Calculated properties

1. cubic SrGeO3: the Wannier-Mott model (on r2SCAN's masses and permittivity) binding energy of the exciton by the Wannier-Mott model 0.100 eV, radius of the exciton by the Wannier-Mott model 16.7 Å
2. chalcopyrite CuBSe2 in I-42d: the Wannier-Mott model (on r2SCAN's masses and permittivity) binding energy of the exciton by the Wannier-Mott model 0.036 eV, radius of the exciton by the Wannier-Mott model 22.9 Å